DFT results

Compound; Space group; Theory; Effective density of valence states at 300 K [per cm³]; Distance to the next valence band of its spin [eV]; Distance to the valence top of the other spin [eV]
Sr3LaCr2Mo2O12; Pm; r2SCAN+U; 8.4e+19; 0.01; 0.80